r²SCAN+rVV10 gives Rb2KAsBr6 in Fm-3m a calculated least direct gap of 3.17 eV.
hybrid DFT (HSE06) predicts that YSeBr in Pmmn has a calculated least direct gap of 3.22 eV, a calculated band gap with spin-orbit coupling of 3.11 eV and a calculated least direct gap with spin-orbit coupling of 3.11 eV.